Relaxed structures from a DFT study of Si on Al's site at the Al core of the 30° Shockley partial in AlAs (F-43m)

They can include metastable forms and reference structures, such as a clean host or a free molecule. Learned potentials proposed many of the starting structures, and made any amorphous part.

The defect in the dipole's cell (Al287As288Si, charge -1), relaxed in r2SCAN:
576
Lattice="21.4726 -19.6914 0.9582 20.3661 19.6914 -0.876 0 0 16.0645" pbc="T T T"
As 12.515 9.416 -0.379
Al 14.85 10.226 -0.256
Al 28.776 10.27 -0.318
As 17.217 6.14 -0.209
As 24.189 6.14 -0.179
Al 19.539 6.953 -0.176
Al 26.497 6.967 -0.236
As 19.518 9.412 -0.187
As 26.473 9.42 -0.235
Al 21.839 10.233 -0.182
As 14.878 12.694 -0.229
Al 17.213 13.507 -0.151
Al 24.165 13.52 -0.176
As 21.847 12.69 -0.144
As 17.274 15.968 -0.061
As 24.2 15.973 -0.097
Al 19.611 16.804 -0.033
As 12.843 -0.425 0.073
Al 12.951 -2.875 0.244
Al 26.911 -2.865 0.216
As 29.341 -6.956 0.381
Al 10.719 -6.165 0.426
As 10.681 -3.736 0.399
As 31.673 -3.599 0.364
Al 31.667 -6.096 0.473
As 8.407 -6.984 0.593
Al 6.149 -2.864 0.725
Al 34.009 -2.837 0.839
As 6.24 -0.409 0.895
Al 3.98 0.421 0.944
As 41.248 -0.424 1.09
Al 38.965 0.417 1.141
As 4.246 2.877 1.214
As 34.151 -0.348 1.295
Al 6.625 3.643 1.295
As 6.663 6.123 1.384
Al 34.562 3.736 1.489
As 34.576 6.182 1.515
Al 9.007 6.917 1.552
Al 29.951 7.026 1.649
Al 11.347 10.255 1.607
As 11.431 2.807 1.68
As 32.226 2.971 1.664
As 13.706 6.133 1.707
As 29.94 9.467 1.671
Al 13.742 3.664 1.783
Al 27.705 3.704 1.82
As 20.707 6.135 1.84
As 27.661 6.159 1.767
Al 16.033 6.949 1.786
Al 23.022 6.956 1.829
As 16.024 9.414 1.764
As 22.996 9.411 1.822
Al 18.352 10.229 1.819
Al 25.31 10.235 1.782
As 25.306 12.685 1.818
As 9.459 -0.544 1.867
As 30.152 -0.373 1.929
As 18.454 2.861 1.885
As 25.414 2.864 1.887
Al 20.768 3.677 1.897
As 18.37 12.691 1.857
Al 20.697 13.514 1.875
Al 23.08 16.812 1.938
As 23.261 -0.422 2.03
Al 18.576 0.405 2.029
Al 25.558 0.41 1.993
As 20.75 15.974 1.964
As 16.27 -0.41 2.057
Al 11.633 0.358 2.075
As 18.757 -16.813 2.213
Al 21.08 -15.985 2.179
Al 21.141 -6.15 2.246
As 21.083 -3.693 2.172
Al 16.408 -2.865 2.186
Al 23.397 -2.878 2.177
As 21.148 -13.524 2.252
Al 16.527 -12.694 2.309
Al 23.477 -12.706 2.264
As 16.53 -10.24 2.326
As 23.499 -10.242 2.285
Al 18.846 -9.422 2.283
Al 25.831 -9.434 2.329
As 18.825 -6.966 2.259
As 25.826 -6.964 2.296
Al 14.167 -6.137 2.328
As 14.108 -3.685 2.267
As 28.118 -3.662 2.269
Al 30.45 -2.831 2.322
Si 32.225 0.691 2.343
Al 11.886 -9.404 2.441
As 11.858 -6.953 2.448
Al 28.155 -6.139 2.365
Al 9.539 -2.859 2.424
As 30.498 -10.286 2.468
As 32.842 -6.95 2.51
Al 7.249 -6.175 2.62
Al 35.185 -6.163 2.724
As 7.26 -3.741 2.697
As 35.239 -3.693 2.811
Al 37.602 -2.894 2.913
Al 7.534 0.379 2.913
As 2.861 -0.415 2.972
Al 0.568 0.416 3.037
As 37.812 -0.437 3.125
Al 35.539 0.392 3.251
As 7.796 2.829 3.325
As 35.68 2.863 3.457
Al 33.434 7.018 3.534
Al 10.17 3.576 3.611
As 10.179 6.071 3.597
As 12.514 9.413 3.64
Al 31.107 3.85 3.688
As 31.104 6.271 3.653
Al 12.506 6.93 3.691
Al 28.781 10.261 3.699
As 14.944 2.852 3.827
As 28.865 2.881 3.822
As 17.212 6.133 3.809
As 24.191 6.141 3.835
Al 19.535 6.95 3.842
Al 26.497 6.974 3.781
As 19.517 9.41 3.829
As 26.473 9.425 3.78
Al 14.847 10.231 3.76
Al 21.838 10.232 3.835
As 14.87 12.702 3.788
Al 24.169 13.518 3.844
As 21.945 2.859 3.913
Al 17.266 3.672 3.877
Al 24.247 3.685 3.889
As 21.849 12.691 3.874
Al 17.208 13.509 3.868
As 24.211 15.976 3.929
As 19.786 -0.418 4.03
As 26.691 -0.423 4.03
Al 22.084 0.403 4.021
Al 28.968 0.414 3.969
As 17.263 15.971 3.966
Al 19.602 16.804 3.985
Al 15.08 0.397 4.062
As 22.225 -16.812 4.179
Al 17.621 -15.985 4.238
Al 24.567 -15.992 4.186
As 17.6 -3.692 4.187
As 24.583 -3.698 4.207
Al 19.904 -2.873 4.165
Al 26.9 -2.871 4.246
As 12.768 -0.425 4.164
As 17.674 -13.525 4.301
As 24.633 -13.527 4.273
Al 19.994 -12.704 4.266
Al 26.974 -12.726 4.338
As 20.008 -10.243 4.288
Al 15.374 -9.416 4.34
Al 22.33 -9.428 4.288
As 15.349 -6.967 4.317
As 22.314 -6.968 4.261
Al 24.638 -6.159 4.289
Al 17.657 -6.146 4.263
Al 12.942 -2.874 4.285
As 27.001 -10.252 4.351
As 13.064 -10.234 4.417
As 29.347 -6.95 4.397
As 31.715 -3.6 4.386
Al 29.335 -9.435 4.452
Al 10.696 -6.13 4.476
Al 31.678 -6.098 4.487
As 10.64 -3.668 4.483
As 8.4 -6.987 4.612
Al 6.171 -2.889 4.745
Al 34.089 -2.869 4.831
As 6.359 -0.429 4.931
Al 32.294 0.671 4.897
Al 4.059 0.412 4.988
As 41.22 -0.422 5.104
Al 38.926 0.414 5.175
As 4.254 2.875 5.236
As 34.402 -0.448 5.252
Al 6.613 3.673 5.312
As 6.66 6.142 5.402
Al 34.575 3.77 5.475
As 34.595 6.21 5.52
As 32.281 2.997 5.627
Al 9.006 6.924 5.569
Al 11.346 10.257 5.624
As 11.39 2.778 5.706
As 13.693 6.113 5.726
Al 29.948 7.025 5.688
As 29.94 9.462 5.694
Al 13.729 3.639 5.804
Al 27.695 3.705 5.822
As 27.656 6.159 5.781
Al 16.024 6.939 5.802
Al 23.025 6.954 5.846
As 16.018 9.406 5.778
As 22.995 9.409 5.84
Al 18.348 10.223 5.835
Al 25.309 10.227 5.802
As 25.3 12.677 5.842
As 30.283 -0.363 5.925
As 18.466 2.862 5.898
As 25.406 2.863 5.901
Al 20.777 3.679 5.913
As 20.711 6.136 5.855
As 18.367 12.685 5.872
Al 20.694 13.511 5.891
As 16.342 -0.423 6.035
As 23.24 -0.425 6.048
Al 18.628 0.407 6.026
Al 25.53 0.408 6.026
As 20.744 15.971 5.977
Al 23.07 16.811 5.956
As 18.749 -16.816 6.234
Al 21.075 -15.988 6.197
As 21.081 -3.693 6.185
Al 16.438 -2.878 6.192
Al 23.394 -2.879 6.194
Al 11.642 0.362 6.234
As 21.144 -13.525 6.268
Al 16.54 -12.68 6.321
Al 23.473 -12.707 6.28
As 16.537 -10.23 6.339
As 23.497 -10.243 6.301
Al 18.851 -9.418 6.298
As 18.826 -6.963 6.273
As 25.825 -6.966 6.313
Al 14.188 -6.168 6.333
Al 21.141 -6.15 6.261
As 14.147 -3.718 6.261
As 28.127 -3.667 6.282
Al 30.454 -2.806 6.315
Al 11.9 -9.451 6.439
Al 25.829 -9.435 6.35
As 11.89 -7.015 6.425
Al 28.154 -6.139 6.382
As 30.497 -10.282 6.485
As 32.838 -6.95 6.531
Al 7.245 -6.201 6.648
Al 9.549 -3.003 6.615
As 7.236 -3.762 6.744
Al 35.18 -6.164 6.753
As 35.227 -3.699 6.86
Al 37.579 -2.881 6.941
As 2.852 -0.415 6.967
Al 0.563 0.417 7.03
Al 7.357 0.409 7.048
As 37.741 -0.417 7.168
As 9.55 -0.612 7.279
Al 35.45 0.448 7.307
As 7.775 2.844 7.341
As 35.656 2.902 7.473
Al 33.433 6.999 7.549
Al 10.166 3.584 7.648
As 10.172 6.074 7.614
Al 31.114 3.754 7.66
As 31.118 6.201 7.659
Al 12.503 6.93 7.71
As 12.511 9.412 7.655
Al 28.775 10.246 7.721
As 14.968 2.854 7.838
As 28.849 2.886 7.821
As 17.218 6.141 7.824
Al 26.497 6.96 7.802
As 19.516 9.412 7.847
As 26.47 9.41 7.799
Al 14.847 10.224 7.777
As 14.873 12.691 7.805
Al 29.03 0.442 7.9
As 21.95 2.857 7.932
Al 17.283 3.682 7.888
Al 24.253 3.682 7.91
As 24.189 6.137 7.854
Al 19.54 6.953 7.858
Al 21.837 10.23 7.853
As 21.84 12.688 7.893
Al 17.207 13.507 7.881
Al 24.159 13.511 7.866
As 26.734 -0.413 8.019
Al 15.238 0.406 8.047
Al 22.084 0.402 8.047
As 17.264 15.968 7.974
As 24.181 15.966 7.951
Al 19.598 16.804 7.999
As 12.995 -0.469 8.121
As 19.788 -0.418 8.056
As 22.223 -16.812 8.196
Al 24.564 -15.993 8.209
As 17.607 -3.696 8.208
As 24.586 -3.694 8.22
Al 19.91 -2.873 8.183
Al 17.607 -15.981 8.257
As 17.671 -13.52 8.319
As 24.63 -13.528 8.288
Al 19.991 -12.702 8.283
As 20.007 -10.241 8.304
Al 22.329 -9.426 8.305
As 15.353 -6.976 8.338
As 22.314 -6.966 8.277
Al 17.66 -6.151 8.281
Al 24.638 -6.156 8.305
Al 13.016 -2.931 8.289
Al 26.905 -2.865 8.252
Al 26.973 -12.733 8.367
As 13.062 -10.25 8.437
As 26.998 -10.259 8.373
Al 15.373 -9.427 8.358
As 29.341 -6.956 8.415
As 31.691 -3.6 8.398
Al 29.331 -9.439 8.471
Al 10.754 -6.304 8.479
Al 31.668 -6.091 8.504
As 10.78 -3.9 8.486
As 8.408 -7.009 8.633
Al 6.125 -2.882 8.78
Al 34.045 -2.823 8.861
As 6.19 -0.423 9.017
Al 3.937 0.424 9.034
As 41.229 -0.423 9.102
Al 38.945 0.415 9.165
As 34.206 -0.378 9.259
As 4.236 2.877 9.264
Al 6.614 3.642 9.361
As 6.659 6.119 9.431
Al 34.542 3.758 9.512
As 34.587 6.202 9.546
Al 9.002 6.918 9.594
Al 11.343 10.256 9.64
As 11.443 2.804 9.706
As 32.235 3.02 9.658
As 13.707 6.132 9.739
Al 29.957 7.006 9.685
As 29.946 9.445 9.705
Al 13.762 3.666 9.815
As 27.665 6.144 9.799
Al 16.035 6.951 9.82
As 16.02 9.415 9.799
Al 25.314 10.232 9.817
As 9.618 -0.634 9.854
As 30.08 -0.431 9.934
As 18.469 2.864 9.915
As 25.421 2.859 9.92
Al 20.78 3.681 9.929
Al 27.718 3.688 9.856
As 20.714 6.138 9.872
Al 23.028 6.956 9.864
As 22.999 9.411 9.856
Al 18.349 10.229 9.853
As 18.361 12.69 9.892
As 25.311 12.683 9.854
Al 20.686 13.511 9.91
Al 25.563 0.404 10.028
As 20.725 15.97 9.999
Al 23.048 16.807 9.98
As 16.361 -0.421 10.085
As 23.263 -0.422 10.064
Al 11.815 0.378 10.075
Al 18.642 0.41 10.062
As 18.746 -16.814 10.246
Al 21.069 -15.986 10.213
As 21.084 -3.691 10.205
Al 16.456 -2.877 10.216
Al 23.398 -2.877 10.209
As 21.141 -13.525 10.284
Al 16.531 -12.684 10.341
Al 23.469 -12.709 10.298
As 23.491 -10.247 10.318
Al 18.848 -9.418 10.316
As 18.826 -6.963 10.293
As 25.812 -6.977 10.33
Al 21.141 -6.148 10.278
As 14.17 -3.724 10.299
As 28.096 -3.694 10.299
Al 30.415 -2.836 10.331
Al 32.208 0.669 10.32
As 16.534 -10.232 10.361
Al 25.823 -9.443 10.369
Al 14.198 -6.175 10.358
Al 28.138 -6.156 10.398
As 30.495 -10.287 10.502
Al 11.91 -9.477 10.475
As 11.911 -7.05 10.482
As 32.837 -6.95 10.544
Al 9.6 -3.035 10.453
Al 7.258 -6.188 10.662
As 7.268 -3.744 10.74
Al 35.179 -6.164 10.761
As 35.232 -3.7 10.852
Al 37.587 -2.888 10.949
As 2.77 -0.421 11.008
Al 7.566 0.315 11.008
Al 0.499 0.421 11.068
As 37.797 -0.432 11.158
Al 35.506 0.376 11.255
As 7.836 2.779 11.352
As 35.656 2.857 11.48
As 10.184 6.066 11.625
Al 33.435 7.008 11.574
Al 10.201 3.569 11.666
Al 31.138 3.83 11.699
As 31.106 6.258 11.695
Al 12.509 6.933 11.725
As 12.512 9.416 11.671
Al 28.787 10.245 11.735
As 17.22 6.14 11.84
Al 26.504 6.966 11.812
As 26.476 9.417 11.813
Al 14.845 10.234 11.796
As 14.864 12.704 11.827
As 14.965 2.859 11.855
As 21.952 2.859 11.948
As 28.887 2.861 11.85
Al 17.282 3.68 11.905
Al 24.255 3.681 11.922
As 24.196 6.137 11.869
Al 19.541 6.953 11.873
As 19.519 9.412 11.861
Al 21.839 10.232 11.867
As 21.846 12.689 11.905
Al 17.2 13.512 11.903
Al 24.165 13.517 11.876
Al 28.986 0.385 11.978
As 17.247 15.974 12.003
As 24.2 15.97 11.952
Al 19.583 16.805 12.023
As 12.897 -0.442 12.129
As 19.802 -0.415 12.086
As 26.691 -0.424 12.071
Al 15.168 0.404 12.061
Al 22.1 0.404 12.066
As 22.208 -16.81 12.215
Al 24.553 -15.989 12.233
As 17.612 -3.692 12.236
As 24.575 -3.7 12.241
Al 19.915 -2.871 12.205
Al 17.595 -15.99 12.269
As 17.668 -13.527 12.335
As 24.625 -13.525 12.307
Al 19.986 -12.704 12.3
As 20.002 -10.243 12.323
Al 22.324 -9.429 12.322
As 22.308 -6.968 12.297
Al 24.632 -6.16 12.323
Al 17.664 -6.146 12.303
Al 12.986 -2.9 12.288
Al 26.893 -2.873 12.272
Al 26.972 -12.738 12.388
As 26.999 -10.262 12.389
Al 15.377 -9.42 12.381
As 15.358 -6.97 12.367
As 29.343 -6.957 12.429
As 31.7 -3.594 12.408
As 13.071 -10.247 12.476
Al 29.332 -9.44 12.488
Al 10.738 -6.221 12.481
Al 31.67 -6.088 12.517
As 10.727 -3.793 12.469
As 8.415 -7.003 12.646
Al 6.148 -2.863 12.784
Al 34.074 -2.857 12.863
Al 32.272 0.666 12.906
As 6.233 -0.411 12.959
Al 3.971 0.418 13.002
As 41.179 -0.421 13.15
Al 38.887 0.412 13.217
As 34.399 -0.446 13.297
As 4.251 2.873 13.267
Al 6.641 3.609 13.361
As 6.669 6.098 13.435
Al 34.563 3.767 13.505
As 34.595 6.208 13.563
Al 9.008 6.911 13.603
As 9.45 -0.561 13.714
As 11.439 2.797 13.73
As 32.279 2.992 13.676
Al 29.958 7.012 13.727
As 29.945 9.453 13.737
Al 11.343 10.257 13.656
Al 13.749 3.661 13.834
Al 27.708 3.699 13.836
As 13.707 6.13 13.755
As 27.662 6.154 13.815
Al 16.034 6.949 13.833
As 16.023 9.413 13.81
Al 25.315 10.236 13.831
As 18.465 2.864 13.933
As 25.415 2.861 13.936
Al 20.777 3.68 13.945
As 20.713 6.137 13.887
Al 23.028 6.956 13.876
As 23 9.412 13.87
Al 18.351 10.227 13.866
As 18.369 12.687 13.902
As 25.312 12.686 13.867
Al 20.694 13.511 13.921
As 30.273 -0.367 13.977
As 20.742 15.97 14.005
Al 23.067 16.81 13.981
As 16.324 -0.414 14.093
As 23.25 -0.423 14.1
Al 11.634 0.339 14.092
Al 18.616 0.409 14.073
Al 25.546 0.405 14.067
Al 21.059 -15.987 14.232
As 21.081 -3.691 14.23
Al 16.431 -2.87 14.231
Al 23.394 -2.877 14.231
As 18.731 -16.818 14.265
As 21.137 -13.525 14.302
Al 23.467 -12.706 14.315
As 23.493 -10.243 14.334
Al 18.849 -9.415 14.336
As 18.825 -6.96 14.316
As 25.821 -6.969 14.344
Al 21.14 -6.148 14.299
As 14.139 -3.7 14.31
As 28.118 -3.675 14.309
Al 30.438 -2.799 14.335
Al 16.537 -12.679 14.356
As 16.535 -10.228 14.383
Al 25.826 -9.437 14.382
Al 14.183 -6.152 14.373
Al 28.149 -6.143 14.41
As 30.496 -10.29 14.516
Al 11.899 -9.442 14.491
As 11.888 -7.004 14.488
Al 9.553 -2.862 14.45
As 32.834 -6.947 14.561
Al 7.256 -6.17 14.67
As 7.267 -3.733 14.75
Al 35.174 -6.157 14.792
As 35.211 -3.684 14.902
Al 37.57 -2.879 14.981
As 2.812 -0.418 14.996
Al 7.591 0.314 15.008
Al 0.539 0.42 15.065
As 37.717 -0.417 15.237
Al 35.421 0.457 15.335
As 7.825 2.786 15.382
As 35.652 2.902 15.507
As 10.184 6.071 15.642
Al 33.431 7.007 15.588
Al 10.187 3.574 15.673
Al 31.114 3.733 15.681
As 31.124 6.185 15.716
Al 12.508 6.933 15.739
Al 29.047 0.46 15.921
As 14.957 2.86 15.873
As 28.844 2.896 15.86
Al 17.272 3.679 15.922
Al 24.251 3.685 15.937
As 21.947 2.859 15.966
As 19.766 -0.415 16.105
As 26.759 -0.412 16.074
Al 15.121 0.402 16.073
Al 22.069 0.402 16.086
As 22.22 -16.81 16.222
Al 24.564 -15.989 16.233
Al 19.897 -2.871 16.222
Al 17.609 -15.983 16.293
As 24.631 -13.525 16.317
Al 19.99 -12.702 16.319
As 20.008 -10.242 16.339
Al 22.33 -9.426 16.339
As 22.317 -6.965 16.312
Al 24.641 -6.153 16.337
Al 17.649 -6.143 16.321
As 17.59 -3.687 16.253
As 24.591 -3.692 16.256
As 17.67 -13.523 16.353
Al 26.978 -12.739 16.386
As 27.001 -10.262 16.398
Al 15.366 -9.415 16.397
As 15.339 -6.961 16.384
As 13.054 -10.235 16.493
Al 29.333 -9.441 16.501
